DFT results

1. amorphous indium gallium zinc oxide with an atomic ratio of In:Ga:Zn = 4:1:1, O atom (neighbours Ga at 1.83 Å (which has 3 O), In at 2.16 Å (5 O), In at 2.20 Å (6 O); 4.43 Å from the defect) at an O vacancy holding one H (charge 0; as H on metal; the missing O was bonded to 3 In; nearest metals In at 1.9 Å, In at 2.3 Å, In at 2.8 Å, In at 3.1 Å and Ga at 3.1 Å): HSE06 on r2SCAN geometries (remark: a learned potential made the glass; the structure isn't a minimum in HSE06; this form is never the stable one in HSE06) net s spin on the atom (in its PAW sphere) 0.006 electrons, net p spin on the atom (in its PAW sphere) 0.073 electrons
2. low-density a-InGaZnO4 (ρ = 5.24 g/cm³), In atom (neighbours O at 2.12, 2.12, 2.15, 2.16 and 2.23 Å; nearest metal Zn at 3.19 Å; 3.91 Å from the defect) at an O vacancy with one H 3.8 Å away (charge 0; as H on metal; the missing O was bonded to 1 In and 2 Zn; the metals nearest to the vacant site are Zn at 1.8 Å, In at 1.9 Å, Zn at 2.1 Å, Zn at 2.5 Å and Zn at 3.2 Å): LAK on r2SCAN geometries (remark: a learned potential made the glass; this form is never the stable one in HSE06) net s spin on the atom (in its PAW sphere) 0.002 electrons, net p spin on the atom (in its PAW sphere) 0.001 electrons, net d spin on the atom (in its PAW sphere) 0.000 electrons
3. amorphous In-Ga-Zn oxide (In:Ga:Zn = 5:1:6), O atom (neighbours Zn at 1.95 Å (which has 4 O), Zn at 2.07 Å (3 O), In at 2.24 Å (5 O), In at 2.30 Å (6 O); 2.66 Å from the defect) at an O vacancy with one H 2.7 Å away (charge 0; as H on metal; the missing O was bonded to 1 In and 3 Zn; the metals nearest to the vacant site are Zn at 1.9 Å, Zn at 2.0 Å, In at 2.2 Å, Zn at 2.2 Å and Zn at 3.1 Å): LAK on r2SCAN geometries (remark: a learned potential made the glass; it may ionize in a larger cell; this form is never the stable one in HSE06) net s spin on the atom (in its PAW sphere) 0.005 electrons, net p spin on the atom (in its PAW sphere) 0.026 electrons
4. amorphous oxide of Ga and Zn in the atomic ratio 1:5, O atom (neighbours Zn at 1.94 Å (which has 4 O), Zn at 1.95 Å (3 O), Zn at 2.00 Å (4 O), Zn at 2.09 Å (5 O); 3.69 Å from the defect) at an O vacancy holding one H (charge 0; as H on metal; the missing O was bonded to 5 Zn; nearest metals Zn at 2.0 Å, Zn at 2.2 Å, Zn at 2.2 Å, Zn at 2.4 Å and Zn at 2.5 Å): LAK on r2SCAN geometries (remark: a learned potential made the glass; it may ionize in a larger cell; this form is never the stable one in HSE06) net s spin on the atom (in its PAW sphere) 0.007 electrons, net p spin on the atom (in its PAW sphere) 0.051 electrons